AgNO2 in Imm2, #44, 2D slab, 2 layers thick
functional: rVV10
CBM depth below vacuum: 5.54 eV

ordered Zr0.5Hf0.5O2 in Pmmn, #59, (010) surface, 5.3 Å thick film
functional: LDA
CBM depth below vacuum: 2.40 eV

AlCdInS4 in R3m, #160, 2D slab, 2 layers thick
functional: r2SCAN+D3(BJ)
remark: doubtful
CBM depth below vacuum: 3.88 eV

diamond cubic Si in Fd-3m, #227, (311) surface, H-capped slab of thickness 9.8 Å
functional: WC
CBM depth below vacuum: 3.62 eV

wurtzite MgTe in P63mc, (10-10) surface, 15.8 Å film
functional: LAK
CBM depth below vacuum: 2.88 eV

HfPt3Se8 in P2/m, #10, 2D slab, 2 layers thick
functional: PBE
CBM depth below vacuum: 4.71 eV

FeTi2P2Cl2 in Cm, (010) surface, 8.2 Å film
functional: PBEsol
remark: doubtful
CBM depth below vacuum: 4.46 eV

HgZnS2 in P3m1, (11-20) surface, 6.0 Å film
functional: rev-vdW-DF2
CBM depth below vacuum: 4.46 eV

MgS2 in R-3m, (11-20) surface, 3.9 Å film
functional: PBEsol
CBM depth below vacuum: 3.94 eV

ecandrewsite (O3TiZn), (0001) surface, 18.4 Å thick film
functional: PBE+U
CBM depth below vacuum: 2.68 eV

As2GaIn4Sb3 in Cm, #8, (010) surface, 4.4 Å thick film
functional: PBEsol
CBM depth below vacuum: 3.74 eV

monoclinic HfO2, (010) surface, 10.4 Å thick film
functional: PBE
CBM depth below vacuum: 1.70 eV
experimental value: HfO2 (phase not stated): electron affinity = 2.7 eV

wurtzite ZnSe in P63mc, (10-10) surface, 3.4 Å film
functional: PBEsol
CBM depth below vacuum: 3.43 eV
experimental value: ZnSe (F-43m): electron affinity = 3.9 eV

ordered Ga0.25Al0.75N in P3m1, #156, (11-20) surface, 6.3 Å thick film
functional: PBE+D3
CBM depth below vacuum: 3.38 eV

CdO3Sn in C2/m, #12, (001) surface, 7.0 Å thick film
functional: PBE
CBM depth below vacuum: 6.26 eV

TiPtSi in F-43m, (110) surface, 10.4 Å film
functional: HSEsol
CBM depth below vacuum: 3.98 eV

tetradymite-type Sb2SeTe2, 2D slab, 3 layers thick
functional: HSE06
CBM depth below vacuum: 4.33 eV

scacchite (Cl2Mn), 2D slab, thickness 1 layer
functional: LDA
remark: not the ground state
CBM depth below vacuum: 5.07 eV

SSeW in P-3m1, #164, 2D slab, 4 layers thick
functional: PBE
CBM depth below vacuum: 3.59 eV

C4KY in C2/m, #12, (010) surface, 9.7 Å thick film
functional: LDA
CBM depth below vacuum: 3.43 eV

zinc-blende Si0.5Ge0.5, (110) surface, H-capped slab of thickness 4.0 Å
functional: LDA
CBM depth below vacuum: 2.62 eV

CdMg2S4Zn in R-3m, #166, (11-20) surface, 7.4 Å thick film
functional: LAK
CBM depth below vacuum: 3.91 eV

perovskite BaZrS3 in Pnma, (100) surface, 14.2 Å film
functional: HSE06@PBE
CBM depth below vacuum: 4.28 eV

AsBiGaIn in R3m, #160, (11-20) surface, 8.8 Å thick film
functional: PBE
CBM depth below vacuum: 3.66 eV